Computed values

According to rVV10, triclinic C9H9NO2 (P-1, triclinic) (ε_biax = +1.2% in the (001) plane) has an electron effective mass of 1.45 m₀.